First-principles data

crystal; space group; system; experimental value; theory; remark; result
RbCdP; P-6m2; -; -; DD-RSH-CAM with spin-orbit coupling; -; calculated band-gap energy 1.04 eV
Zn2V3F13; R-3m; -; -; r2SCAN+U; the magnetic order is undecided; "max. atomic moment 1.54 μB; volume magnetization μ0M 0.16 T; lowest energy among non-FM spin configurations, referenced to FM 0.0 meV per magnetic atom"
Na3AlTi2O6; C2/m; -; -; r²SCAN; the magnetic order is undecided; "max. atomic moment 0.67 μB; volume magnetization μ0M 0.19 T; lowest energy among non-FM spin configurations, referenced to FM 2 meV per magnetic atom"
Rb3CuCoO5; P1; -; -; r²SCAN; -; calculated band-gap energy 1.23 eV
CaMoF6; P-1; -; -; r2SCAN+U; -; V/N 17.4 Å^3/atom
Cs2SiF6; Fm-3m; start: r²SCAN; -; GW (G0W0 from r2SCAN); -; calculated band-gap energy 11.97 eV
Mn6FeIrGe; Pmn21; -; -; r²SCAN; -; "max. atomic moment 3.67 μB; volume magnetization μ0M 0.00 T; absolute value of the spin polarization at EF 0.0 %; lowest energy among non-FM spin configurations, referenced to FM -188 meV per magnetic atom"
tetragonal ZrOS; -; -; ZrOS (cubic, P213): density = 4.87 g/cm³; GGA-PBE; -; "crystal density 5.55 g/cm³; E_hull (compound itself excluded from the hull) 32 meV/atom; E_coh per atom 6.60 eV per atom"